Simulation summary

Calculations on the reaction Rh(acac)(cod)* → Rh(acac)* + cod* on Rh(111) precovered with 5.7 NH per nm² (1.57 nm² cell, acac: acetylacetonate, cod: 1,5-cyclooctadiene) with harmonic transition-state theory on r2SCAN+rVV10//rev-vdW-DF2 (remark: the same calculation in rev-vdW-DF2 missed its lab check on clean surfaces' barriers; only an estimate, as no saddle converged; the slab's lower magnetic state isn't used; may be too fast, as any rise to the separated fragments isn't counted) yield a log10 of the forward rate constant in s⁻¹ at 200 °C of -6.0, a log10 of the forward rate constant in s⁻¹ at 300 °C of -2.3 and a log10 of the forward rate constant in s⁻¹ at 400 °C of 0.3.
With r2SCAN on HSE06 geometries, we obtain for Al on Ti's site next to F on O's site in rutile TiO2 in P42/mnm (charge -1, spin 1/2, about C1 symmetry, nucleus: Ti with 6 O at 1.88 to 2.06 Å, 2.89 Å from the atom with the most spin) (remark: hardly checked against measurements for such a metal; the orbital term is left out, and may be large; in a test radical the isotropic part was over 25% off the all-electron value) an axial component of the ⁴⁷Ti hyperfine tensor, (A∥ − a_iso)/2 of 1.64 MHz.
With TASK, we obtain for an O vacancy near the a-Al2O3/monolayer-WSe2 interface (layer: amorphous Al2O3, distance from interface 1: 4.8 Å, bonded atoms: 3 Al) (remark: one site in one model; includes a wider rearrangement of the stack; a lower structure may be missing; the same calculation in HSE06 missed its lab check) a CTL (+2/0) referenced to the VBM of single-layer WSe2 of 0.94 eV.
Calculations on interstitial Rh in α-Al2O3 in R-3c (in its lowest form at each charge) with HSE06 hybrid DFT (remark: the supercell may bias an open shell's anisotropy; not checked against measurements) yield a strain derivative of the defect formation energy, dE_f/dε, for biaxial tension in the (001) plane, q = +2, EF at the VBM of -143 meV/%, a lowest slope of formation energy vs. tensile strain among defect orientations, uniaxial stress along [100], charge +2, Fermi level at the valence band maximum of -77 meV/% and a maximum strain derivative of the defect formation energy over orientations, uniaxial tension along [100], charge state +2, Fermi level at the VBM of -36 meV/%.
Calculations on CH3-precovered (7.4 nm⁻²), Si-terminated Mo3Si(110) with adsorbed MoBr4 (1.35 nm² surface supercell) with optB88-vdW//rev-vdW-DF2 (remark: the same calculation in rev-vdW-DF2 missed its lab check on clean surfaces; the layer has a lower arrangement that the search missed) yield a chemisorption or physisorption energy (negative if bound) of -0.61 eV.
Calculations on an O atom (bonded to C and Si, and to Cu of the surface) of intact adsorbed Si(OEt)4 on bare Cu(111) (coverage 0.67 per nm²) with PBEsol ΔSCF on r2SCAN+rVV10 geometries (remark: its lab check passed, but had no case like this) yield an EB(O 1s) (EF = 0, calibrated to one experimental line) of 532.66 eV.
Calculations on the Al(Si)-B(Si) complex in diamond cubic elemental silicon in Fd-3m (μ_tot(q = -1) = 1 μB, μ_tot(q = -2) = 0 μB) with HSE06 hybrid DFT (remark: the pair isn't bound at some charges) yield a ΔQ (-1/-2) of 0.95 amu^½ Å and a largest single-atom relaxation between charge states -1 and -2 of 0.10 Å.
With ωB97M-V/SMD//B3LYP-D4, we obtain for the first transition state in the aqueous cleavage of the Si-O bond of SiH(GeH3)2-OH (a cluster model of SiGe) by OH⁻ (3 further explicit waters, etchant at 1 mol/L, associative path; at this point: Si-O forms) a Si–O(leaving group) Wiberg bond index of 0.74, an IAO partial charge of the central Si of 0.79 e, an IAO partial charge of the leaving oxygen atom of -0.90 e and a Wiberg bond index of the forming Si–O bond of 0.12.
With HSE06 hybrid DFT, we obtain for a Cl(S) center in 2H-tungsten(IV) sulfide in P63/mmc (μ_tot(q = +1) = 0 μB, μ_tot(q = 0) = 1 μB) a transition level ε(+/0) measured from the VBM of 1.09 eV and a transition level ε(+/0) measured down from the CBM of 0.42 eV.
Calculations on a Ga atom (bonded to 4 O; 3.83 Å from the defect) at an O vacancy (charge +2; the missing O was bonded to 1 Ga and 3 Zn; nearest metals Zn at 2.2 Å, Zn at 2.3 Å, Zn at 2.3 Å, Ga at 2.7 Å and Zn at 3.2 Å) in amorphous In-Ga-Zn-O (In:Ga:Zn = 1:1:2) with r2SCAN meta-GGA (remark: not checked against measurements; a learned potential made the glass; without the cell's charged background, about 0.2 eV higher per unit of positive charge; with the core hole its sign may differ) yield an initial-state Ga 1s core-level binding energy shift relative to the Ga average in the defect-free film of 0.16 eV and an initial-state contribution to the Ga 1s binding energy shift, referenced to the same atom with no defect present of 0.18 eV.
Calculations on N interstitial defect near the interface between SiO2 and the underlying Si3N4 (5.6 Å into the amorphous SiO2 from interface 1, bonded to 1 O + 1 Si at charge 0, bonded to 1 O + 2 Si at charge -1, Fermi level at the VBM of amorphous Si3N4, against N2 molecules) with HISS (remark: one site in one model; not checked against measurements) yield a defect formation energy in charge state 0 of 3.89 eV and a defect formation energy in charge state -1 of 7.12 eV.
Calculations on an O atom (bonded to 3 In; to 4 In without the defect; 2.77 Å from the defect) at an O vacancy holding one H (charge +1; as H on metal; the missing O was bonded to 4 In; nearest metals In at 1.9 Å, In at 2.3 Å, In at 2.6 Å, In at 2.8 Å and In at 3.3 Å) in amorphous In-Ga oxide (In:Ga = 3:1) with LAK on r2SCAN geometries (remark: such values missed their lab check; a learned potential made the glass) yield a C_Q(¹⁷O) of 4.03 MHz.
With LAK on r2SCAN geometries, we obtain for an H atom (of a hydroxyl; nearest O at 0.969 and 2.42 Å; its O has Zn at 2.01 Å (which has 4 O), Zn at 2.04 Å (4 O), Zn at 2.05 Å (4 O)) at interstitial H (charge +1; as a hydroxyl; nearest metals Zn at 2.4 Å, Zn at 2.5 Å, Zn at 2.6 Å, Zn at 3.2 Å and Zn at 3.2 Å) in a-Ga-Zn-O (cation ratio Ga:Zn = 1:2) (remark: such values missed their lab check, which had only other elements; a learned potential made the glass) a ²H C_Q of 0.294 MHz and an EFG asymmetry parameter η of 0.04.
With G0W0@ωB97X-D3(BJ)//ωB97X-D3(BJ), we obtain for gaseous AlClBr (name: bromochloroaluminium) (remark: not checked against measurements) a vertical ionization energy from occupied level 1 (counted from the HOMO, degenerate levels as one) of 8.9 eV, a vertical ionization energy from occupied level 2 (counted from the HOMO, degenerate levels as one) of 11.3 eV, a vertical ionization energy from occupied level 3 (counted from the HOMO, degenerate levels as one) of 12.4 eV, a vertical ionization energy from occupied level 4 (counted from the HOMO, degenerate levels as one) of 12.8 eV, a vertical ionization energy from occupied level 5 (counted from the HOMO, degenerate levels as one) of 13.2 eV and a vertical ionization energy from occupied level 6 (counted from the HOMO, degenerate levels as one) of 14.6 eV.
With rev-vdW-DF2, we obtain for an ordered monolayer of the thiol C11H24S (R-SH → RS* + ½ H2, R = undecyl) on unmodified tantalum (110) (3.72 molecules/nm², 2 per cell) (remark: not checked against measurements) a SAM formation energy per molecule vs the unfunctionalized surface and gas-phase precursor (negative if exothermic) of -3.65 eV, an area-normalised energy of reaction between the uncoated substrate and the vapour (negative when exothermic) of -13.6 eV/nm² and a substrate work function before coating of 5.06 eV.
Calculations on a neutral Sn atom on Ga's site in GaN (000-1) surface, 2×2, Ga adatoms, otherwise adsorbate-free (surface cell area 1.05 nm²) with HSE06-D3(BJ)//r2SCAN+rVV10 (remark: r2SCAN+rVV10 missed its lab check; the polar slab has an unscreened field; the reference has a trapped carrier, so it depends on that one's depth) yield an E_seg from the 6th atomic layer to the adatom site, negative = favorable of -0.95 eV, a 6th-to-2nd-layer segregation energy, negative when segregation is favoured of -0.58 eV and a fourth-layer segregation energy, referenced to the sixth layer, negative if favourable of -0.17 eV.
With r2SCAN+rVV10, we obtain for the reaction N-H* + ZrCp(NMe2)3 → N-Zr(C5H5)(NMe2)2* + HNMe2 (first ligand exchange) on TiN(111), with a full layer of NH in the places of the next N (surface cell area 0.93 nm²) a ZPE contribution to the adsorption energy of the precursor state before reaction of 0.03 eV and a difference in zero-point energy between the separated products and the separated reactants (products minus reactants) of 0.03 eV.
With r2SCAN+rVV10, we obtain for Fe_5 cluster on the clean RuAl(110) surface (lowest-energy geometry found, no chemical reaction with the support) (remark: this method missed its lab check; the program warned about an electronic state; the slab's magnetism may be an artefact; its magnetic state differs between methods) a per-atom dissociation energy of the supported cluster into isolated adatoms of 0.22 eV, a detachment energy of one atom to an isolated adatom of 0.50 eV, an energy per atom relative to the bulk metal of 0.51 eV, an Eb/n relative to isolated gas-phase atoms (positive = bound) of 4.38 eV and an energy required to break up into separate 3- and 2-atom clusters on the surface of 0.66 eV.
With rev-vdW-DF2, we obtain for the band of the bend of OH bonded to two Zn (the lower in wavenumber of 2 such; one mode per cell) at the reacting site before the step O-H* + O-ZnEt* → (O)2Zn* + C2H6 (earlier: ZnEt2 binds at O-H and loses Et as C2H6) on amorphous InGaZnO4 with 6.9 OH per nm² (1.2 nm² cell) (remark: such values missed their lab check in r2SCAN+rVV10; one small patch, and a learned potential made the glass; less sure, as it couples to atoms that were held) a harm. freq. of 723 cm-1.
With HSE06 hybrid DFT, we obtain for C on N's site with added H near the interface of Al2O3 on GaN(0001) (Ga-face GaN(0001)/Al2O3, interface no. 1, 1.5 Å on the GaN side) (remark: one site in one model; one charge is only metastable; includes a wider rearrangement of the stack; its depth differs with its charge; this method missed its lab check) a +2/+1 trap level above the GaN valence band edge of -0.03 eV.
With r2SCAN meta-GGA, we obtain for a Pt(Ti) center in tetragonal barium metatitanate (remark: the perfect host is probably unstable at 0 K) a Bader charge of the Pt atom in charge state +3 of 2.04 e, a Bader charge of the Pt atom in charge state +2 of 1.93 e, a Bader charge of the Pt atom in charge state +1 of 1.78 e, a Bader charge of the Pt atom in charge state 0 of 1.61 e, a Bader charge of the Pt atom in charge state -1 of 1.32 e and a Bader charge of the Pt atom in charge state -2 of 0.99 e.
With HSE06 hybrid DFT, we obtain for a Ta(Zn) center in inverse spinel dizinc stannate in P4122 (substitutional site 4a, coordination number 6 with O ligands, mean bond length at the site 2.13 Å) (remark: a lower state may be missing) a zero-phonon line (ZPL) for hole capture at q = +2 of 3.10 eV, a Franck–Condon relaxation energy on hole trapping by the +2 charge state of 0.81 eV, a mean energy of the phonons coupled to hole capture by a centre of charge +2 of 73 meV, a Huang–Rhys factor S (lower bound, hole capture, q = +2) of 11.2, a classical activation energy for non-radiative capture of a hole by the defect with charge +2 of 1.62 eV and a luminescence peak if a centre of charge +2 captures a hole radiatively of 2.29 eV.
Calculations on an O atom (in O3Ru; bonded to Ru, and to 2 Al of the surface; one of 2 alike) of reacted RuO4 (split into O3Ru (on Al) and O (on Al)) on bare Al(111) (coverage 0.91 per nm²) with r2SCAN+rVV10 (remark: other products may be lower) yield a length of the O–Ru bond of 2.03 Å, a min. O-Al bond length (to surface) of 1.82 Å, an O-Al bond length to surface (max) of 1.85 Å and a z coordinate relative to the highest non-hydrogen atom of the slab without adsorbate of 1.4 Å.
Calculations on hafnium on the indium site near the interface of a-HfO2 on a-In2O3 (layer: amorphous In2O3, distance from interface 1: 4.1 Å, bonded atoms: 6 O) with TASK (remark: one site in one model; shallow levels aren't counted) yield a q for E_VBM ≤ EF ≤ E_CBM in a-In2O3 of 1 e.
With rev-vdW-DF2, we obtain for the cleavage of SiH3Cl* into SiH2Cl* and H* on the (100) face of Co/Si-terminated CoSi predosed with 3.2 Me-amd per square nanometre (1.56 nm² cell, Me-amd: N,N'-dimethylacetamidinate) (remark: this method missed its lab check on clean surfaces' barriers; the layer has a lower arrangement that the search missed; the surface itself rearranges; the layer rearranges into a higher form than its reference, and a lower one may exist) an ETS relative to the gas-phase reactant of -0.34 eV.
With PBEsol on HSE06 geometries, we obtain for the As(Ga)-B(Ga) complex in zinc blende gallium monoarsenide in F-43m (charge +1, spin 1/2, about Cs symmetry, nucleus: As with 1 B at 2.14 Å and 3 Ga at 2.49 Å, 3.43 Å from the atom with the most spin) (remark: the isotropic part lacks core polarization; in a test radical the isotropic part was over 25% off the all-electron value) a ⁷⁵As isotropic hyperfine coupling constant a_iso of 84.4 MHz and a ⁷⁵As dipolar hyperfine coupling A_dip (A∥ = A_iso + 2A_dip) of 4.83 MHz.
With PBEsol on HSE06 geometries, we obtain for a Si vacancy (charge 0; 2.1 Å into the Si0.5Ge0.5 from the interface; nearest its centre are Ge at 2.0 Å, Si at 2.1 Å and Ge at 2.1 Å) in a stack of fully strained Si0.5Ge0.5 on Si(001) (remark: atoms' shifts narrowly missed their lab check; one small model of the interface) an initial-state Si 2p XPS shift produced by the defect at a single atomic site 3.8 Å from its center of -0.06 eV, a defect-induced Si 2p XPS binding energy shift in the initial-state approximation, averaged over 4 atoms located 3.9 Å from the center of the defect of -0.09 eV, a defect-induced Ge 2p XPS binding energy shift in the initial-state approximation, averaged over 2 atoms located 3.9 Å from the center of the defect of -0.08 eV, an initial-state Ge 2p XPS shift produced by the defect at a single atomic site 4.0 Å from its center of -0.09 eV and an initial-state Ge 2p XPS shift produced by the defect at a single atomic site 4.5 Å from its center of 0.00 eV.
Calculations on Mn_Mo substitutional defect at the coincidence-site interface of tetragonal-phase MoSi2(110) and Ta-terminated WC-structured TaN(0001) (0.71 nm² of interface per solute atom, surface cell ratio 4:9, relative rotation 0.1°, residual TaN strain 2.8% / 2.5%) with DFT (PBEsol) (remark: not checked against measurements; an idealized interface, with no sites tried inside the TaN) yield a minimum segregation energy over all sites, relative to a substitutional site in bulk MoSi2 (negative if bound) of -0.82 eV.
Calculations on the formation of Ge(OH)2(OOH)(GeH3) and GeH3(OH) from H2O2 and Ge(OH)2(GeH3)(OGeH3) in aqueous solution (1 molar in pure water, molecules treated as undissociated, explicit solvent omitted) with ωB97M-V/C-PCM//B3LYP-D4 (remark: checked against only a few measurements) yield a free-energy change ΔG from reactants to products at 25 °C of 9.4 kJ mol⁻¹.
Calculations on Cd substituting for Ti at the (11-21)[1-100] symmetric tilt grain boundary in hcp Ti (0.25 nm² of boundary per Cd atom, tensile test along the boundary normal at T = 0 K, in-plane lattice constants held fixed, 36-site bicrystal, shortest in-plane dimension 5.1 Å, boundary separation 13 Å, zero strain at the length of the solute-free bicrystal) with r2SCAN meta-GGA (remark: a lower structure of the boundary may exist; the cell's two boundaries interact; the boundary hardly binds this guest, so it's unlikely to reach this coverage; not fully relaxed) yield a radius of the largest empty sphere between nuclei at 18% strain of 2.9 Å and a largest lateral relative displacement of neighbouring atom pairs at 18% strain of 1.4 Å.
Calculations on individual Nb atom on a free-standing 1H-WSe2 monolayer in which O occupies one Se site of the upper Se plane (at the top of the penetration barrier) with r2SCAN+rVV10 (remark: the highest hop lies on one face, not in the crossing) yield a sheet deformation energy of 3.46 eV.
Calculations on the transition state for diffusion of O into the Al-terminated γ-TiAl(110) surface (indices of the four-atom cell, the most weakly bound atom of an adsorbed layer of 10.2 O atoms/nm² (7 per cell), with the others left on the surface, between its most stable site on the surface and that up to 2.15 Å deep) with rev-vdW-DF2 (remark: the saddle leads to a state with another adatom moved) yield a height h of O above the top atoms of the bare surface of -0.84 Å, an O–Al NN distance of 1.88 Å, an O–Ti NN distance of 2.02 Å, a distance from O to its nearest O neighbor in the adlayer of 2.65 Å and a Bader charge on O of -1.58 e.